MoF6 adsorbed on a full inhibitor layer of pyridine (bound by pyridine → C5H4N* + ½ H2; 4.5 per nm²) on clean TiN(100) (surface cell area 1.78 nm²) was studied in r2SCAN+rVV10 (remark: its electronic state is in doubt; the adsorbed precursor is ionized, so this holds only at about one per cell), where its shortest distance from the molecule's F to an inhibitor's H equals 2.11 Å, its height of the precursor's Mo above the undisturbed layer's top heavy atom equals 2.1 Å and its net Bader charge of the adsorbed molecule equals -1.00 e. MoF6 adsorbed on a full inhibitor layer of trimethoxy(propyl)silane (bound by Si(nPr)(OMe)3 + H* → SiC5H13O2* + CH4O; 2.8 per nm²), less one molecule per cell, on amorphous SiO2 with 4.1×10¹⁴ OH/cm² (surface cell area 1.45 nm²) was studied in r2SCAN+rVV10 (remark: one patch of a glass that a learned potential made; the slab has a lower form), where its shortest distance from the molecule's F to an inhibitor's H equals 2.43 Å, its height of the precursor's Mo above the undisturbed layer's top heavy atom equals -1.4 Å and its net Bader charge of the adsorbed molecule equals -0.06 e.